Calculated properties

formula & system & theory & remark & result \\
\hline
bare monoclinic ZrO2(-111) & reaction InMe3 → InMe2* + Me* (dissociative adsorption), 1.33 nm² cell & r2SCAN+rVV10 & the saddle may be that of another motion & change in the cell's outward dipole (at the transition state, from the surface before the step) 0.29 e Å \\
bare α-Al2O3(0001) & reaction SiCl4 → SiCl3* + Cl* (dissociative adsorption), computational cell spanning 1.37 nm^2 & r2SCAN+rVV10 & - & change in the cell's outward dipole (with the products adsorbed, from the surface before the step) -0.40 e Å \\
uncovered MgO (100) crystal face & etch step PF3(g) → F (on 2 Mg) + PF2 (on 2 Mg and 1 O), with the surface's Mg-O parted (PF3 breaking its P-F bond), lateral cell size: 1.41 nm² & r2SCAN+rVV10 & the saddle covers only a later part of the step; the saddle may be that of another motion & change in the cell's outward dipole (at the transition state, from the surface before the step) -0.48 e Å \\
Ge(111), with one H on each top Ge atom & etch step (*Ge)GeBr3 + H2O(g) → *GeH + GeBr3(OH)(g) (H2O breaking the last Ge-Ge back bond), 1.25 nm² cell & r2SCAN+rVV10 & - & change in the cell's outward dipole (at the transition state, from the surface before the step) 0.64 e Å; Hirshfeld charge of the reacting O atom (at the transition state) -0.16 e; Hirshfeld charge of the reacting H atom (at the transition state) 0.07 e; change in the cell's outward dipole (after the step, with any gaseous product gone, from the surface before the step) 0.41 e Å \\